formula, space group, case, method, result, experiment
Pd3S, "Cmcm, #63", -, r2SCAN, density 9.24 g cm⁻³; formation energy with respect to competing phases -5 meV/atom; crystal binding energy relative to isolated atoms 4.08 eV/atom; D(EF) 0.25 per eV per atom, Pd3S (Ama2): density 9.58 g/cm³ (single crystal)
nickel orthotitanate (Ni2TiO4), "P4_322, #95", -, r2SCAN, density 5.23 g cm⁻³; formation energy with respect to competing phases 69 meV/atom; crystal binding energy relative to isolated atoms 5.65 eV/atom, -
pyrochlore cerium zirconate, -, -, r2SCAN, density 6.15 g cm⁻³; formation energy with respect to competing phases -40 meV/atom; crystal binding energy relative to isolated atoms 7.33 eV/atom, density 6.18 g/cm³ (pyrochlore)
RbBS3, P21/c, -, r2SCAN+rVV10, density 2.79 g cm⁻³; formation energy with respect to competing phases -10 meV/atom; crystal binding energy relative to isolated atoms 4.13 eV/atom, -
HfZr2Al4C6, "R-3m, #166", -, r2SCAN, density 5.72 g cm⁻³; formation energy with respect to competing phases 29 meV/atom; crystal binding energy relative to isolated atoms 6.58 eV/atom; D(EF) 0.14 per eV per atom, -
TbB, "Cmcm, #63", -, r2SCAN+rVV10, density 7.71 g cm⁻³; formation energy with respect to competing phases 6 meV/atom; D(EF) 0.62 per eV per atom, -
MgAg15, "P4/mmm, #123", no spin, r2SCAN, density 9.83 g cm⁻³; crystal binding energy relative to isolated atoms 2.83 eV/atom; D(EF) 0.262 per eV per atom, -
ScMnSi, Pnma, -, r2SCAN, density 4.28 g cm⁻³; formation energy with respect to competing phases -35 meV/atom; crystal binding energy relative to isolated atoms 4.65 eV/atom; D(EF) 0.71 per eV per atom, "ScMnSi (Fe2P type, P-62m): density 4.44 g/cm³ (X-ray density, X-ray diffraction)"
TlBi2Te4, "R-3m, #166", -, r2SCAN+rVV10, density 7.92 g cm⁻³; formation energy with respect to competing phases 56 meV/atom; crystal binding energy relative to isolated atoms 2.73 eV/atom; D(EF) 0.65 per eV per atom, -
Ti5Rh6Al, "Immm, #71", -, LDA, density 8.83 g cm⁻³; formation energy with respect to competing phases 6 meV/atom; D(EF) 0.88 per eV per atom, -
pyrochlore indium germanate, -, -, r2SCAN, density 7.00 g cm⁻³; formation energy with respect to competing phases -8 meV/atom; crystal binding energy relative to isolated atoms 4.79 eV/atom, -
TiTaSb, "I4/mmm, #139", -, r2SCAN, density 9.93 g cm⁻³; formation energy with respect to competing phases 5 meV/atom; crystal binding energy relative to isolated atoms 5.46 eV/atom; D(EF) 0.54 per eV per atom, -
Ca3N2, C2/m, -, r2SCAN, density 2.88 g cm⁻³; formation energy with respect to competing phases 39 meV/atom; crystal binding energy relative to isolated atoms 4.09 eV/atom, Ca3N2 (hexagonal): density 2.62 g/cm³
BaPbP, "P4/nmm, #129", -, r2SCAN, density 6.12 g cm⁻³; formation energy with respect to competing phases 4 meV/atom; crystal binding energy relative to isolated atoms 3.60 eV/atom; D(EF) 0.35 per eV per atom, -
LiMgVO4, "Cmcm, #63", -, r2SCAN, density 3.24 g cm⁻³; formation energy with respect to competing phases -5 meV/atom; crystal binding energy relative to isolated atoms 5.50 eV/atom, -
Y2Cu2Sn, "Cmmm, #65", -, r2SCAN, density 6.63 g cm⁻³; formation energy with respect to competing phases 42 meV/atom; crystal binding energy relative to isolated atoms 4.36 eV/atom; D(EF) 0.71 per eV per atom, -